## β-Si3N4(0001) with 6.0 NH2 and 6.0 NH per nm², surface N atom (bonded to 2 H and Si, and to C of the adsorbate; donating an H bond to N; 0.1 Å above the adsorbate-free surface's top heavy atom) beside intact adsorbed CH2, coverage 0.67 per nm²
r2SCAN on r2SCAN+rVV10 geometries results
remark: at best metastable, as a reacted form is lower
ground-state partial charge on N from Bader analysis: -1.45 e
Q$_{Bader}$ of N (final state, incl. core-hole charge): -1.37 e

## pristine (0001) facet of α-phase Al$_{2}$O$_{3}$, N atom (bonded to N and C) of intact adsorbed benzotriazole, surface concentration Γ = 0.73 nm⁻²
r2SCAN on r2SCAN+rVV10 geometries results
ground-state partial charge on N from Bader analysis: -0.56 e

## clean monoclinic HfO$_{2}$($\bar{1}$11) surface, N atom (bonded to 2 C and Hf, and to Hf of the surface; N-C 1.47 Å, N-Hf 2.28 Å, N-surface Hf 2.29 Å) of intact adsorbed HfCp(NMe2)3, surface concentration Γ = 0.76 nm⁻²
r2SCAN on r2SCAN+rVV10 geometries results
ground-state partial charge on N from Bader analysis: -1.30 e
Q$_{Bader}$ of N (final state, incl. core-hole charge): -1.21 e
ΔN$_{Bader}$ of the adsorbate (core-hole state minus ground state, overestimates charge transfer): 0.21

## gaseous tris(diethylamido)aluminium (Al(NEt2)3), N atom (bonded to 2 C and Al; one of 3 alike), gas phase, single molecule
r2SCAN on r2SCAN+rVV10 geometries results
ground-state partial charge on N from Bader analysis: -1.52 e
Q$_{Bader}$ of N (final state, incl. core-hole charge): -1.31 e

## Mo(110) with one threefold-site O atom per two top-layer Mo atoms (2×1 periodicity), N atom (bonded to N and C, and to 2 Mo of the surface) of intact adsorbed benzotriazole, surface concentration Γ = 0.89 nm⁻²
r2SCAN on r2SCAN+rVV10 geometries results
ground-state partial charge on N from Bader analysis: -0.80 e
Q$_{Bader}$ of N (final state, incl. core-hole charge): -0.89 e
ΔN$_{Bader}$ of the adsorbate (core-hole state minus ground state, overestimates charge transfer): 0.93

## SiO$_{2}$(101) (α-cristobalite, single SiOH: 4.9 nm⁻²), N atom (in C6H18HfN3; bonded to 2 C and Hf; one of 2 alike) of the adsorbed product of the step O-Hf(NEtMe)3* + NH3 → O-Hf(NH2)(NEtMe)2* + HNEtMe (earlier: Hf(NEtMe)4 binds at O-H and loses NEtMe as HNEtMe), surface concentration Γ = 0.61 nm⁻²
r2SCAN on r2SCAN+rVV10 geometries results
remark: the product may have lower forms
ground-state partial charge on N from Bader analysis: -1.29 e
Q$_{Bader}$ of N (final state, incl. core-hole charge): -1.20 e
ΔN$_{Bader}$ of the adsorbate (core-hole state minus ground state, overestimates charge transfer): 0.12
difference between the highest and lowest initial-state N 1s shifts of like atoms: 0.08 eV

## bare Ir(111), N atom (in CH3N; bonded to C, and to 3 Ir of the surface) of the adsorbed product of the step NMe2* → NMe* + CH3* (earlier: NMe2 is adsorbed alone), coverage 0.98 per nm²
r2SCAN on r2SCAN+rVV10 geometries results
remark: the product may have lower forms
ground-state partial charge on N from Bader analysis: -0.96 e
Q$_{Bader}$ of N (final state, incl. core-hole charge): -1.03 e
ΔN$_{Bader}$ of the adsorbate (core-hole state minus ground state, overestimates charge transfer): 0.98

## TiN(001)/amorphous HfO$_{2}$/TiN(001) with an excess of 5.2 O atoms nm⁻², N atom (bonded to 5 Ti at 2.07 to 2.18 Å; 2.7 Å from the defect's centre; in the electrode's outer plane) at Ti on Hf's site (2.6 Å into the amorphous HfO2 from the electrode's outer plane) in a stack
r2SCAN meta-GGA results
remark: one small model of the interface; the stack has a lower, rebuilt form
Bader partial charge q of nitrogen (ground state): -1.70 e

## clean (110)-oriented RuAl surface, N atom (bonded to 2 C and Zr, and to Ru of the surface; one of 2 alike) of intact adsorbed Zr(NMe2)4, surface concentration Γ = 1.00 nm⁻²
r2SCAN on r2SCAN+rVV10 geometries results
ground-state partial charge on N from Bader analysis: -1.22 e
Q$_{Bader}$ of N (final state, incl. core-hole charge): -1.19 e
ΔN$_{Bader}$ of the adsorbate (core-hole state minus ground state, overestimates charge transfer): 0.61

## wurtzite aluminum nitride, As$_{\mathrm{Al}}$, charge 0, atom: N with 3 Al at 1.90 to 1.93 Å and 1 As at 1.94 Å, 1.9 Å from the defect
r2SCAN meta-GGA results
ground-state q$_{Bader}$(N): -2.06 e
Δq$_{Bader}$(N) relative to the pristine bulk: 0.34 e

## H/Ru(0001) (1 ML, fcc hollow), N atom (in C11H24HfN3, which has no bond to the surface; bonded to H, 2 C and Hf) of reacted HfCp(NMe2)3 (turned into C11H24HfN3 (with H from the slab, with no bond to the surface)), surface concentration Γ = 0.99 nm⁻²
r2SCAN on r2SCAN+rVV10 geometries results
remark: other products may be lower
ground-state partial charge on N from Bader analysis: -1.23 e

## bare Rh(111), N atom (bonded to 3 F, and to Rh of the surface) of intact adsorbed NF3, coverage 1.01 per nm²
r2SCAN on r2SCAN+rVV10 geometries results
remark: at best metastable, as a reacted form is lower
ground-state partial charge on N from Bader analysis: 0.72 e
Q$_{Bader}$ of N (final state, incl. core-hole charge): 0.30 e
ΔN$_{Bader}$ of the adsorbate (core-hole state minus ground state, overestimates charge transfer): 1.06